[DFT-PBEsol] YSc2N3 (space group Immm), +1% uniaxial strain along [100]: lattice constant a = 3.279 Å, lattice constant b = 4.616 Å, lattice constant c = 9.749 Å, density = 4.971 g/cm³, mean distance to the nearest neighbour = 2.259 Å, shortest distance from Sc to its first shell of neighbours = 2.235 Å
[PET-MAD-S 1.6 (machine-learned potential)] Mn1 P2 Ru1 (space group P21/m, #11), under biaxial strain of -4.5% in the (100) plane, other dimensions fixed: energy relative to the unstrained cell = 79.81 meV/atom, mean in-plane stress, positive in tension = -26.59 GPa